Within DFT (PBE), HfTiSi in Cmcm is found to have an electronic DOS in a window of about ±0.2 eV centered on the Fermi energy of 1.228 states/eV per atom.

Within DFT (PBE), the (11-20) surface of Ge4Si3C in P3m1 (5.7 Å film) is found to have an electronic DOS in a window of about ±0.2 eV centered on the Fermi energy of 0.258 states/eV per atom.

The (11-20) surface plane of Al3N2As in P3m1 (6.5 Å film) was studied in DFT (PBE), where its valence band maximum below the vacuum level equals 4.41 eV.

The (010) surface plane of RbAuBr3 in C2/m (7.5 Å film) was studied in PBEsol+D3 (remark: doubtful: it includes the strain energy of another functional's geometry), where its surface energy per unit area equals 0.30 J/m².